Calculated properties

single Mo interstitial in amorphous SiOₓ, x = 1.75, total charge +3, EF halfway between the band edges, sample mean over cells with the metal at each cell's lowest-energy site by PBEsol on r²SCAN geometries (remark: not checked against measurements; the glass is a bond-switching model) -> solution energy (against bulk Mo) 10.52 eV, solution energy (against a free Mo atom) 3.40 eV
an extra Rh atom in amorphous Al3O3N, charge +1, Fermi level at mid-gap, mean over cells' lowest sites by DD-PBE0 on r²SCAN geometries (remark: not checked against measurements; a learned potential made the glass) -> solution energy (against a free Rh atom) -2.29 eV
V2N (vanadium nitride) (P-31m), iridium at an interstitial site by DFT (r2SCAN) (remark: not checked against measurements) -> solution energy (against bulk Ir) 4.61 eV
single interstitial Ni atom in a-La2Si2O7, total charge -1, EF halfway between the band edges, sample mean over cells with the metal at each cell's lowest-energy site by DD-PBE0 on r²SCAN geometries (remark: not checked against measurements; a learned potential made the glass) -> solution energy (against a free Ni atom) 0.14 eV
Ta5N6 (P63/mcm), interstitial Sn by DFT (r2SCAN) (remark: not checked against measurements; the ideal crystal is unstable in this method; it pushes an atom of Ta off its site) -> solution energy (against bulk Sn) 5.82 eV
TiSi2 (Cmcm), P trapped at a vacancy of Si, the lowest of the inequivalent Si sites, P next to 2 Si and 6 Ti, including the vacancy's formation, P taken from P2 gas, removed Si referred to the pure element by PBEsol on rescaled r²SCAN geometries (remark: not checked against measurements) -> solution energy (without zero-point energy) -1.21 eV, solution energy (with zero-point energy from r2SCAN) -1.18 eV
TiC (titanium carbide) (Fm-3m), tin substitutional on carbon, chemical-potential range limited by precipitation of the pure elements or by vacancies forming spontaneously, without other compounds as competing phases by RPBE on r²SCAN geometries (remark: not checked against measurements) -> solution energy (Ti-rich, Sn from bulk Sn) 5.95 eV, solution energy (C-rich, Sn from bulk Sn) 6.45 eV
RuTi (Pm-3m), Os on Ru's site, rich limits set by the pure elements or spontaneous vacancies, ignoring other compounds by DFT (r2SCAN) (remark: not checked against measurements) -> solution energy (Ru-rich, Os from bulk Os) 0.06 eV, solution energy (Ti-rich, Os from bulk Os) -1.64 eV
extra Ag atom in OSG (SiCOH) with a methyl group on every Si, total charge +2, EF halfway between the band edges, sample mean over cells with the metal at each cell's lowest-energy site by HSE06 on r²SCAN geometries (remark: not checked against measurements; the glass is a bond-switching model; an electronic state is unsure; this method may prefer other sites) -> solution energy (against a free Ag atom) 3.97 eV
interstitial Ga atom in densified a-SiO2, total charge +2, EF halfway between the band edges, sample mean over cells with the metal at each cell's lowest-energy site by DD-PBE0 on r²SCAN geometries (remark: not checked against measurements; the glass is a bond-switching model) -> solution energy (against a free Ga atom) 0.04 eV
TiTaN2 (titanium tantalum nitride) (I4_1/amd), fluorine at an interstitial site, most stable configuration, F chemical potential from HF (reactant) and H2 (product) by RPBE on rescaled r²SCAN geometries (remark: not checked against measurements; the real crystal is probably full of vacancies, unlike this ideal one) -> solution energy (without zero-point energy) 4.55 eV, solution energy (with zero-point energy from r2SCAN) 4.52 eV
single interstitial Rh atom in a-ZnSnO3, total charge -1, EF halfway between the band edges, sample mean over cells with the metal at each cell's lowest-energy site by HSE06 on r²SCAN geometries (remark: not checked against measurements; a learned potential made the glass; charge or spin leaves the guest in some cells; an electronic state is unsure) -> solution energy (against a free Rh atom) -1.31 eV
Pt-Al compound PtAl2 (Fm-3m), zinc substitutional on platinum, chemical-potential range limited by precipitation of the pure elements or by vacancies forming spontaneously, without other compounds as competing phases by optB86b-vdW on r²SCAN geometries (remark: not checked against measurements) -> solution energy (Pt-rich, Zn from bulk Zn) 2.42 eV, solution energy (Al-rich, Zn from bulk Zn) -0.24 eV
MoN (Pnma), C trapped at a vacancy of Mo, C next to 1 N, host N displaced off the lattice sites, including the vacancy's formation, C taken from diamond, removed Mo referred to the pure element by r²SCAN+rVV10 on rescaled r²SCAN geometries (remark: not checked against measurements; the defect's cell may have distorted, which slightly raises its energy) -> solution energy (without zero-point energy) 3.70 eV
interstitial Ni in Si-rich a-SiN:H (13 at.% H), total charge +1, EF halfway between the band edges, sample mean over cells with the metal at each cell's lowest-energy site by DFT (r2SCAN) (remark: not checked against measurements; the glass is a bond-switching model; the glass settled further in some cells) -> solution energy (against bulk Ni) 1.66 eV, solution energy (against a free Ni atom) -2.93 eV
Al-Sc compound Al3Sc (Pm-3m), calcium substitutional on scandium by PBEsol on r²SCAN geometries (remark: not checked against measurements) -> solution energy (against bulk Ca and bulk Sc) 1.27 eV
Ni-Al compound Ni2Al3 (P-3m1), tantalum substitutional on nickel by PBEsol on r²SCAN geometries (remark: not checked against measurements; may not be converged with the cell's size) -> solution energy (against bulk Ta and bulk Ni) 4.03 eV
silicon-rich hydrogenated amorphous silicon nitride (SiN:H) with 13% H (modelled as Si52N56H16), one N2 molecule, at one cell's lowest site, centred 2.39 Å from the nearest atom of the undisturbed glass, closest contact N to H 2.32 Å by r²SCAN on r²SCAN+rVV10 geometries (remark: not checked against measurements; the glass is a bond-switching model; for the intact gas, which may also react with the glass) -> solution energy (from the free gas, negative if bound) 0.31 eV
single interstitial Si atom in a-Hf41Si11N48, seeded in the largest open-volume sites and relaxed, site-averaged by PBEsol on r²SCAN geometries (remark: not checked against measurements; a learned potential made the glass) -> solution energy (against bulk Si) 0.66 eV
MoC (molybdenum carbide) (P-6m2), iron substitutional on molybdenum, chemical-potential range limited by precipitation of the pure elements or by vacancies forming spontaneously, without other compounds as competing phases by DFT (r2SCAN) (remark: not checked against measurements) -> solution energy (Mo-rich, Fe from bulk Fe) 2.34 eV, solution energy (C-rich, Fe from bulk Fe) 1.91 eV
ZrB2 (zirconium boride) (P6/mmm), chromium substitutional on zirconium by PBEsol on r²SCAN geometries (remark: not checked against measurements; may not be converged with the cell's size) -> solution energy (against bulk Cr and bulk Zr) 3.58 eV
Zr dissolved interstitially in a-SiCN:H with 39% H, total charge +2, EF halfway between the band edges, sample mean over cells with the metal at each cell's lowest-energy site by r²SCAN+rVV10 on r²SCAN geometries (remark: not checked against measurements; the glass is a bond-switching model) -> solution energy (against bulk Zr) 1.90 eV, solution energy (against a free Zr atom) -4.05 eV
single interstitial Ag atom in a-Ni50Ta50, seeded in the largest open-volume sites and relaxed, site-averaged by RPBE on r²SCAN geometries (remark: not checked against measurements; a learned potential made the glass) -> solution energy (against bulk Ag) 1.53 eV, solution energy at the easiest hop's saddle (against bulk Ag) 3.23 eV
Pd2Si (palladium silicide) (P-62m), titanium substitutional on palladium, lowest-energy inequivalent site by PBEsol on r²SCAN geometries (remark: not checked against measurements) -> solution energy (against bulk Ti and bulk Pd) 0.18 eV